First-principles data

| formula | symmetry | system | theory | remark | result |
|---|---|---|---|---|---|
| BaPtSn | P2₁3, #198 | - | PBEsol | - | atomic volume 29.6 Å3/atom |
| NaIrS₂ | P3̄m1, #164 | - | r2SCAN | - | atomic volume 17.9 Å3/atom |
| Cr₂Ni₃Ir₃ | Fmmm, #69 | - | PET-OMat-S (machine-learned potential) | - | formation energy from the elements -0.10 eV per atom |
| MgPb₃S₃Se | R3m, #160 | - | HSE06 | - | calculated electronic band gap 0.72 eV |
| HfVPt₂Se₈ | P2/m, #10 | spins ferromagnetic | rVV10 | - | formation energy from the elements -0.57 eV per atom |
| PbSiAs₂ | I4̄2d, #122 | - | vdW-DF-cx | - | atomic volume 25.0 Å3/atom |
| AuSnSb | P4̄3m, #215 | - | PET-MAD-S 1.6 (machine-learned potential) | - | highest phonon frequency at q = 0 for the cell used in the calculation 137.4 cm-1; ΔE relative to the F4̄3m configuration 9.106 meV/atom |
| TiZr₃S₄Se₄ | P3m1, #156 | - | LDA | doubtful: the gap is so narrow that the bands may be crossed or inverted | calculated electronic band gap 0.11 eV |
| RhNi3Al4 | P4/mmm | - | r2SCAN | - | frequency of the lowest Γ-point optical mode (negative values denote imaginary frequencies) 137.9 cm-1 |
| Ti₂V₂C₃N | R3̄m, #166 | - | PBEsol+DMFT | - | largest paramagnetic-state d-shell local moment at long times 0.133 μ_B; instantaneous d-shell moment (maximum over sites) 1.735 μ_B; ratio of the quasiparticle effective mass to the band mass 1.183 |
| C10H8N2S2 | P21/c | - | r2SCAN+D3(BJ) | - | calculated minimum direct band gap 3.158 eV |
| Ta2W2Co | I4/mmm | on the lattice of Ta2W2Ru | r2SCAN | - | total magnetic moment per atom 0.35 μB per atom |
| Sn₃PtS₇Te | R3m, #160 | +1% uniaxial strain along [0001] | HSE06 | - | calculated minimum direct band gap 1.144 eV; E_strained − E_unstrained 0.706 meV/atom; axial stress under uniaxial loading (tensile positive) 0.975 GPa |
| Ca₂PdAu₃In₂ | P3m1, #156 | -1% biaxial strain in the (0001) plane | MACE-MPA-0 (machine-learned potential) | - | E_strained − E_unstrained 1.740 meV/atom; half-trace of the in-plane stress tensor (compression negative) -1.251 GPa |
| AuNiP | P4/nmm, #129 | - | LDA | doubtful: the cell is unstable against strain in DFT | stiffness matrix element C11 195.4 GPa; stiffness matrix element C12 155.9 GPa; stiffness matrix element C13 159.8 GPa; stiffness matrix element C33 302.1 GPa; stiffness matrix element C44 -41.81 GPa |
| Zr₆Ge₂N | P3̄1m, #162 | - | HSE06 | - | formation energy from the elements -0.58 eV per atom |